Simulation summary

When KGaSiO4 (P31c) is calculated with r2SCAN, the cell volume per atom is 14.8 Å3/atom.
When Ba4Mo2TcO12 (R-3m) is calculated with r2SCAN+U, the bulk modulus B is 118 GPa.
We ran r2SCAN on monoclinic AlO5ScSi (P21/c) and found that its formation enthalpy is -3.36 eV atom⁻¹.
When monoclinic MgN2OSc2 (P21/m) is calculated with AFQMC on cohesion (against r2SCAN), the AFQMC correction to the cohesive energy is -0.07 eV atom⁻¹.
We ran r2SCAN+rVV10 on cristobalite-type NOP (I212121) and found that its density is 2.78 g/cm3, its formation energy with respect to competing phases is -57 meV/atom and its cohesion energy is 5.05 eV atom⁻¹.
When rhombohedral BeMoN2 (R3m) is calculated with r2SCAN, the magnetic moment per atom is 0.00 μ_B/atom.
We ran r2SCAN on Mn2Hf3MoN3 (P4/mmm) and found that its density is 11.67 g/cm3, its formation energy with respect to competing phases is 83 meV/atom, its cohesion energy is 6.27 eV atom⁻¹ and its density of states at the Fermi level is 0.48 per eV per atom.
When monoclinic BiO5Ti2 (P21/m) is calculated with r2SCAN+U+rVV10, the density is 6.02 g/cm3, the formation energy with respect to competing phases is 61 meV/atom and the density of states at the Fermi level is 0.06 per eV per atom.